Computed values

crystal & symmetry & theory & remark & result \\
\hline
HfOTe & P4/nmm & r2SCAN & - & calculated density 8.822 g/cc; nearest-neighbor distance averaged over all atoms 2.458 Å; unit-cell edge length a 3.618 Å; lattice parameter c 9.263 Å; Te-site bond length averaged over the 13 nearest neighbours 3.398 Å \\
CoCu7 & Fm-3m & HSE06 & not the ground state; doubtful & E_f 0.00 eV atom⁻¹ \\
Ni3Au3Ag2 & Fmm2 & PBEsol & doubtful & electronic DOS in a window of about ±0.4 eV centered on the Fermi energy 1.185 states/eV per atom; electron spin polarization in an energy window around E_F -34.65 %; maximum local spin moment 0.340 Bohr magnetons; alloy formation enthalpy from the Pmm2 parent compounds Au3Ag and Ni3Ag 59.20 meV per atom \\
In2Ga3BP6 & Pmm2 & HISS & - & calculated energy gap 1.43 eV \\
HfSSe & P3m1 & HSE06+D3(BJ) & - & calculated energy gap 1.42 eV \\
Y3Ir2Zn & P4/mmm & MACE-MPA-0 (machine-learned potential) & - & cell volume per atom 21.0 Å^3/atom \\
Ti2PdNiZn2In2 & P-4m2 & HSE06 & - & frequency of the lowest Γ-point optical mode (negative values denote imaginary frequencies) 27.01 1/cm \\
Cs3Au3P2 & R-3m & SCAN0 & - & calculated energy gap 2.63 eV \\